Simulation summary

crystal; space group; case; functional; remark; result
amorphous In-Ga-Zn oxide (In:Ga:Zn = 5:1:6); -; "Ga atom (bonded to 4 O; 2.68 Å from the defect) at interstitial H (charge -1; as a hydroxyl; nearest metals In at 2.6 Å, In at 2.6 Å, In at 2.6 Å, Ga at 2.7 Å and Zn at 2.9 Å)"; r2SCAN meta-GGA; "not checked against measurements; a learned potential made the glass; it may ionize in a larger cell; metals trap two of the electrons, and in HSE06 such forms are almost never as stable as charge +1; includes a lasting rearrangement of the glass; without the cell's charged background, about 0.2 eV higher per unit of positive charge; with the core hole its sign may differ"; "Ga 1s binding energy shift in the initial-state approximation, relative to the Ga mean in the pristine film 0.27 eV; initial-state ΔBE(Ga 1s) vs. the same atom without the defect 0.02 eV"
amorphous In-Ga-Zn oxide (In:Ga:Zn = 1:1:4); -; "O atom (neighbours Ga at 1.86 Å (which has 4 O), Zn at 1.93 Å (4 O), In at 2.13 Å (3 O); 2.64 Å from the defect) at an O vacancy (charge 0; the missing O was bonded to 1 In and 2 Zn; nearest metals Zn at 1.6 Å, Zn at 1.7 Å, In at 1.8 Å, Zn at 2.8 Å and In at 3.0 Å)"; HSE06 ΔSCF on r2SCAN geometries; "not checked against measurements; a learned potential made the glass"; O 1s binding energy relative to the average for oxygen in the defect-free film -0.45 eV
MgSe8Zn7; F-43m; Ru_{i}, chemically ordered alloy; HSE06 hybrid DFT; "a lower state may be missing; this method missed its lab check on levels"; emission bandwidth at 300 K for electron capture by a center of charge +2 0.38 eV
bare α-Al2O3(0001) slab; -; "band of the antisymmetric deformation of CH3 bonded to N (mixed with the umbrella of CH3 bonded to N; 8 modes per cell) at the reacting site after the step SiMe2(NMe2)2 → SiMe2(NMe2)* + NMe2*, slab model with a cell area of 1.4 nm²"; r2SCAN+rVV10; "such values missed their lab check in r2SCAN+rVV10; other bonds also changed, which the equation doesn't show; the product may have lower forms"; "lower end of the band's harmonic frequency range 1449 1/cm; maximum harmonic wavenumber among the band's modes 1505 1/cm; ν̃_harm (E ⊥ surface) 1494 1/cm; ν̃_harm for in-plane polarised light 1487 1/cm"
the reaction RuCl4* + Si* → RuCl3* + SiCl* on Ru(0001) precovered with 11.8 Si per nm²; -; 1.02 nm² cell; harmonic transition-state theory on r2SCAN+rVV10//rev-vdW-DF2; "the same calculation in rev-vdW-DF2 missed its lab check on clean surfaces' barriers; it may split as it lands; the layer has a lower arrangement that the search missed; the barrier may be too high, as the path starts above the reactants' lowest state; the surface itself rearranges; a lower path, on which other bonds change too, may exist; only an estimate, as no saddle converged; may be too fast, as any rise to the separated fragments isn't counted"; "200 °C forward rate constant per site at unit coverages, log10(k/s⁻¹) -5.8; 300 °C forward rate constant per site at unit coverages, log10(k/s⁻¹) -2.4; 400 °C forward rate constant per site at unit coverages, log10(k/s⁻¹) 0.0"
w-AlN; -; Be_{Al}-Zr_{Al} associate, charge +1, spin 1/2, about C1 symmetry, nucleus: N with 3 Al at 1.88 to 1.89 Å, with the most spin; DD-PBE0 on HSE06 geometries; -; "isotropic hyperfine parameter A_iso of ¹⁴N 22.0 MHz; dipolar hyperfine coupling T of ¹⁴N (A∥ = A_iso + 2T) 35.5 MHz; e²Qq/h (¹⁴N) 5.69 MHz; site spin magnetisation (Voronoi-cell integration) 0.768 electrons"
the gas-phase dissociative ionization e⁻ + Co(OAc)3 → Co(OAc)2 + OAc⁺ (rearranged) + 2 e⁻; -; -; B2GP-PLYP-D3(BJ)//ωB97X-D3(BJ); not checked against measurements; thermodynamic threshold (T = 0 K) 9.46 eV
cleavage of CF2C(O)CHC(CF3)O* into CF3C(O)CHC(CF)O* and F* on Al/Cu-terminated η2-CuAl(001) (setting with b shortest and a longest); -; -; optB88-vdW//rev-vdW-DF2; not checked against measurements; surface reaction energy ΔE, each adsorbate in its own cell -1.96 eV
amorphous indium zinc oxide with an atomic In:Zn ratio of 2:1; -; O atom (neighbours Zn at 1.98 Å (which has 4 O), In at 2.07 Å (6 O), In at 2.25 Å (6 O)), defect-free, melt-quenched sample 7, broadened by 1 eV, energy scale aligned to the experimental peak of ZnO; LAK with a full core hole on r2SCAN geometries; "not checked against measurements; a learned potential made the glass"; "X-ray absorption cross-section σ at O K-edge peak 1 of 3 0.92 Mb; oxygen K-edge photoabsorption cross section at peak 2 of 3 0.78 Mb; O K-edge XAS peak height (absolute cross section, 3rd of 3 peaks) 0.78 Mb"
inward diffusion of S at the Si-terminated MnP-type RhSi(011) surface; -; axes b < a < c, 1.3 S atoms/nm², from its most stable site on the surface to that up to 2.15 Å deep; rev-vdW-DF2 + harmonic transition-state theory; "not checked against measurements; rough, as the saddle is mainly a motion of other atoms; the saddle leads to a state with a displaced host atom"; "log10 of the rate coefficient in 1/s at 200 °C -28.6; log10 of the rate coefficient in 1/s at 300 °C -21.5; log10 of the rate coefficient in 1/s at 400 °C -16.4"
a single V adatom on Si(100)-(2×1), with one Cl on each dimer atom; -; -; DFT (PBEsol); "the same calculation in r2SCAN+rVV10 missed its lab check on metal adatoms; the adatom is metastable, as it's lower once it enters or rearranges the surface"; energy of adsorption from the free atom (negative for stable adsorption) -3.956 eV
C diffusion along the Σ17 (530)[001] symmetric tilt grain boundary in bcc Mo; -; -; DFT (PBEsol); the same calculation in r2SCAN missed its lab check; "diffusion barrier of interstitial C along [001] 1.97 eV; diffusion barrier of interstitial C along [3-50] 1.97 eV"
amorphous In-Ga-Zn oxide (In:Ga:Zn = 2:1:1); -; "Zn atom (with a share of the trapped electrons; neighbours O at 1.88, 2.04 and 2.27 Å; nearest metal In at 2.80 Å; 1.6 Å from the defect) at an O vacancy with one H 2.6 Å away (charge -1; as H on metal; the missing O was bonded to 2 In and 2 Zn; the metals nearest to the vacant site are Zn at 1.6 Å, In at 1.9 Å, In at 2.1 Å, Zn at 2.5 Å and Zn at 3.5 Å)"; HSE06 on r2SCAN geometries; "such values missed their lab check; a learned potential made the glass; metals trap two of the electrons, and in HSE06 such forms are almost never as stable as charge +1; the sign means little, as η is near 1"; "⁶⁷Zn quadrupole coupling constant (C_Q) 26.8 MHz; asymmetry ηQ of the quadrupole coupling tensor 0.95"
MgO(100)-supported Mg_3 cluster (bare support); -; minimum-energy configuration found, non-reacted with the surface; r2SCAN+rVV10; this method missed its lab check; "energy released per atom when isolated adatoms aggregate into the cluster (positive if exothermic) 0.15 eV; ΔE for detaching one adatom to infinite separation on the surface 0.38 eV; ΔE per atom relative to bulk metal 1.12 eV; cluster binding energy per atom with respect to atoms in vacuum (> 0 if bound) 0.70 eV"
substitutional V on the Pd site in amorphous Pd80Si20; -; mean of the per-site values; r2SCAN meta-GGA; a learned potential made the glass; "Bader charge of V 1.21 e; Bader volume of V 10.3 Å^3; magnetic moment of V 1.90 Bohr magnetons; d_min(V–X), X = any neighbouring atom 2.54 Å"
ZnO, layered hexagonal, buckling suppressed by constraint, Zr dopant on 2.08% and compensating V_cation on 2.08% of cation sites; -; fully relaxed, single Zn46ZrO48 SQS; r2SCAN meta-GGA; not checked against measurements; relative energy (wurtzite phase = 0) 92.2 meV per formula unit
interstitial hydrogen near the SiO2/Ge(001) heterointerface; -; depth of 0.4 Å in amorphous SiO2 from interface 2, 1 O neighbor(s) in charge state +1, 1 O neighbor(s) in charge state -1; HISS; "one site in one model; includes a wider rearrangement of the stack; its rebonding leaves an atom further out short of a bond; the H stays a proton, with its electrons on the stack's own atoms; its depth differs with its charge; the same calculation in HSE06 missed its lab check"; +1/-1 CTL with respect to the VBM of Ge 0.77 eV
CSi; P63mc; Be substituting for Si at the 90° Si-core basal Shockley partial, 4H polytype, Burgers vector 1/3⟨1-100⟩, line along ⟨11-20⟩, glide plane (0001), core structure: glide set, with the double-period reconstruction, one defect per 12.3 Å of line; r2SCAN meta-GGA; -; "shortest interatomic distance from Be in the bulk crystal (charge state -2) 1.90 Å; Löwdin charge of Be in the bulk, charge state -2 1.51 e"
Y2O3 (bixbyite), (111) surface, no adsorbates; -; ligand transfer O* + SO2Cl2 → O-SO2Cl* + Cl*, which hands Cl to a top Y atom (originally bonded to 5 O), in-plane supercell area: 1.94 nm2; ωB97M-V//r2SCAN+rVV10; not checked against measurements; "adsorption energy of the reactant in the initial state, negative when bound -1.04 eV; ΔE_rxn (separated reactants → product) -2.47 eV"
HfO4Zr; Pc; N_{O}-N_{O} associate, polar orthorhombic phase, Hf and Zr in alternate (001) planes, charge -1, spin 1/2, on the O site with 2 Hf and 1 Zr at a mean 2.11 Å and the O site with 2 Hf and 2 Zr at a mean 2.19 Å, about C1 symmetry, nucleus: Hf with 6 O at 2.04 to 2.25 Å and 1 N at 2.17 Å, 2.17 Å from the atom with the most spin; PBEsol on HSE06 geometries; "this charge is never the stable one; the isotropic part lacks core polarization"; "isotropic hyperfine coupling constant of ¹⁷⁷Hf -15.6 MHz; ¹⁷⁷Hf dipolar HFC A_dip (A∥ = A_iso + 2A_dip) -0.48 MHz"
Al8SbAs7; F-43m; Mo on Al's site, an ordered alloy, on the 16e site with 3 As + 1 Sb neighbours at a mean 2.49 Å; r2SCAN meta-GGA; -; "Q_Bader(Mo), q = +1 0.85 e; Q_Bader(Mo), q = 0 0.78 e"
heavily nitrogen-doped ZnSe (F-43m, 1.4×10²¹ dopant atoms/cm³ on 6.25% of the selenium sites); -; neutral dopants on a regular lattice, r2SCAN cell of the dopant-free crystal, SOC off; HSE06 on r2SCAN geometries; not checked against measurements; "E_VBM − EF (pristine host, rigid bands, equal hole concentration) 0.231 eV; density of states at EF with the host bands unperturbed and EF shifted to give the same hole concentration 9.2e+21 per eV per cm³"
cation-deficient wurtzite Al0.75Sc0.25N with 2.08% of cation sites vacant to compensate Hf on 6.25% of cation sites; -; (0001) film, in-plane biaxial strain -1%, a single quasi-random Al32Sc12Hf3N48 configuration, best (lowest) unconstrained path found for reversing P in 48 f.u.; r2SCAN meta-GGA; not checked against measurements; activation barrier for ferroelectric switching 63.2 meV per formula unit
amorphous indium gallium oxide with an atomic In:Ga ratio of 2:1; -; "O atom (bonded to 2 In and 2 Ga; 3.54 Å from the defect) at interstitial H (charge -1; as H on metal; nearest metals In at 1.8 Å, In at 2.0 Å, In at 2.1 Å, Ga at 3.2 Å and In at 3.5 Å)"; LAK on r2SCAN geometries; "such values missed their lab check; a learned potential made the glass; usually not the lowest form at this charge"; ¹⁷O quadrupole coupling constant (C_Q) 3.07 MHz
amorphous gallium zinc oxide with an atomic Ga:Zn ratio of 2:1; -; "O atom (bonded to 1 Ga and 2 Zn; 2.97 Å from the defect) at interstitial H (charge +1; as a hydroxyl; nearest metals Ga at 2.4 Å, Zn at 2.5 Å, Zn at 2.6 Å, Ga at 2.8 Å and Ga at 3.1 Å)"; LAK on r2SCAN geometries; "such values missed their lab check; a learned potential made the glass"; ¹⁷O quadrupole coupling constant (C_Q) 4.80 MHz
gas-phase ligand exchange Pt(CH3)2(cod) + Al(C2H5)3 ⟶ Pt(C2H5)(CH3)(cod) + Al(C2H5)2(CH3); -; cod: 1,5-cyclooctadiene; ωB97M-V//ωB97X-D3(BJ); not checked against measurements; "enthalpy of reaction at 298 K -8.7 kJ/mol; Gibbs free energy change for the reaction at 100 °C and 1 bar -12.3 kJ/mol; Gibbs free energy change for the reaction at 200 °C and 1 bar -13.3 kJ/mol; Gibbs free energy change for the reaction at 300 °C and 1 bar -14.3 kJ/mol; Gibbs free energy change for the reaction at 400 °C and 1 bar -15.3 kJ/mol"
aqueous cleavage of the Si-O bond of Si(OH)3-OB(OH)3⁻ (a cluster model of borosilicate glass) by two HF; -; 3 additional explicit water molecules, 1 M preassociated etchant, associative pathway; ωB97M-V/C-PCM//B3LYP-D4; this method missed its lab check; "Gibbs free energy of the reactant complex relative to the separated reactants at 25 °C -24.2 kJ/mol; G(TS1) − G(separated reactants) for Si–F formation at 25 °C 18.9 kJ/mol; free-energy difference at 25 °C (first intermediate, an adduct, minus separated reactants) 14.4 kJ/mol; ΔG‡(TS2, H transfer) measured from the separated reactants at 25 °C 28.3 kJ/mol; free energy of intermediate 2 (an adduct) with respect to the isolated reactants at 25 °C -18.0 kJ/mol; ΔG(separated reactants → Si-O cleavage TS3) at 25 °C -2.3 kJ/mol"
surface decomposition of CNH2* to CNH* + H* on the Si termination of Mo5Si3(110); -; -; harmonic transition-state theory on RPBE//rev-vdW-DF2; -; "200 °C forward rate constant, log10(k/s⁻¹) -4.2; 300 °C forward rate constant, log10(k/s⁻¹) -1.3; 400 °C forward rate constant, log10(k/s⁻¹) 0.8; log10 kb (s⁻¹ per site, unit coverages) at 300 °C 2.3"
clean Ag(111); -; ordered monolayer of the phosphonic acid C12H27O3P (R-PO(OH)2 → RPO3H* + ½ H2, R = dodecyl), molecules packed at 3.97 per nm², 2 to a cell; BEEF-vdW on rev-vdW-DF2 geometries; not checked against measurements; reaction energy per molecule relative to the uncoated surface and gas-phase molecules (negative = favorable) -1.53 eV
VSi2; P6222; interstitial P, most stable site, P next to 4 Si and 4 V, P taken from PH3 with release of H2; RPBE on rescaled r2SCAN geometries; not checked against measurements; "heat of solution without zero-point correction 4.02 eV; dissolution energy with r2SCAN zero-point correction 3.87 eV"
reaction Ti(CH3CH(CH3)O)4* → Ti(CH3CH(CH3)O)3(CH3C(CH3)O)* + H* on Si-terminated C54-TiSi2(111) precovered with 13.2 H per nm²; -; periodic surface cell of 1.82 square nanometres; RPBE//rev-vdW-DF2; "the layer has a lower arrangement that the search missed; the surface itself rearranges; the layer rearranges into a higher form than its reference, and a lower one may exist; the search may have missed a lower arrangement of the layer; may include a further rebuilding of the surface"; "transition-state energy relative to the gas-phase reactant 2.62 eV; ΔETS relative to the clean surface (gas-phase reference for both) 0.67 eV"
gaseous Co(vtms)(CO)2(NO); -; name: dicarbonyl(nitrosyl)(vinyltrimethylsilane)cobalt; binary-encounter-Bethe (BEB) theory on G0W0 levels//ωB97X-D3(BJ); "not checked against measurements; spin-contaminated"; "Maxwellian EII rate coefficient at kT_e = 2 eV 8.4e-16 m³/s; Maxwellian EII rate coefficient at kT_e = 3 eV 6e-15 m³/s; Maxwellian EII rate coefficient at kT_e = 5 eV 3.8e-14 m³/s; Maxwellian EII rate coefficient at kT_e = 10 eV 2e-13 m³/s"